{"formula": "tetragonal Pt3Pd5Si4", "sg": "I-42m, no. 121", "xc": "vdW-DF-cx", "remark": "doubtful: it includes the strain energy of another functional's geometry", "alloy formation enthalpy from the I4/mmm parent compounds Pt2Si and Pd2Si [meV per atom]": -17.07}